OH-terminated m-ZrO2(-111) (4.5 bridging OH nm⁻²), surface O atom (bonded to 3 Zr, and to Zr of the adsorbate; 0.9 Å below the adsorbate-free surface's top heavy atom) beside the adsorbed product of the step O-Zr(C5H5)(NMe2)2* → O-Zr(C5H5)(NMeCH2)* + HNMe2 (earlier: ZrCp(NMe2)3 binds at O-H and loses NMe2 as HNMe2), adsorbed at a surface density of 0.75 × 10¹⁴ per cm²; PBEsol ΔSCF on r2SCAN+rVV10 geometries (remark: its lab check passed, but had no case like this; the product may have lower forms); O 1s core-level binding energy (CLBE, from the surface's pre-adsorption vacuum level, aligned to one measured peak) 534.86 eV; XPS chemical shift of O 1s from the substrate component 0.03 eV
HfO2(001) (monoclinic, clean surface), surface O atom (bonded to 2 Hf, and to C of the adsorbate; level with the adsorbate-free surface's top heavy atom) beside intact adsorbed C2H4, adsorbed at a surface density of 0.95 × 10¹⁴ per cm²; PBEsol ΔSCF on r2SCAN+rVV10 geometries (remark: its lab check passed, but had no case like this; the surface is metastable, as it has a lower form; a bond of the surface opens); O 1s core-level binding energy (CLBE, from the surface's pre-adsorption vacuum level, aligned to one measured peak) 537.17 eV; XPS chemical shift of O 1s from the substrate component 0.99 eV
α-cristobalite SiO2(101) with 2.4 OSiMe3 and 2.4 OH per nm², surface O atom (bonded to H and Si, and to Si of the adsorbate; 3.3 Å below the adsorbate-free surface's top heavy atom) beside intact adsorbed SiH2, coverage 0.61 per nm²; PBEsol ΔSCF on r2SCAN+rVV10 geometries (remark: its lab check passed, but had no case like this; one of several forms of this termination; at best metastable, as a reacted form is lower); O 1s core-level binding energy (CLBE, from the surface's pre-adsorption vacuum level, aligned to one measured peak) 539.14 eV; XPS chemical shift of O 1s from the substrate component 1.92 eV
clean (101) face of TiO2 in the anatase structure, O atom (bonded to Ru; one of 2 alike) of intact adsorbed RuO4, adsorbed at a surface density of 0.86 × 10¹⁴ per cm²; PBEsol ΔSCF on r2SCAN+rVV10 geometries (remark: its lab check passed, but had no case like this; less sure, as electrons probably drifted into a level that the hole pulls down); O 1s core-level binding energy (CLBE, from the surface's pre-adsorption vacuum level, aligned to one measured peak) 537.88 eV; XPS chemical shift of O 1s from the substrate component 2.21 eV
bare α-Al2O3(1-102), O atom (bonded to C, and to Al of the surface; accepting an H bond from O) of intact adsorbed acetylacetone (enol), coverage 0.82 per nm²; HSE06 ΔSCF on r2SCAN+rVV10 geometries (remark: at best metastable, as a reacted form is lower); O 1s core-level binding energy (CLBE, from the surface's pre-adsorption vacuum level, aligned to one measured peak) 538.29 eV; XPS chemical shift of O 1s from the substrate component 2.38 eV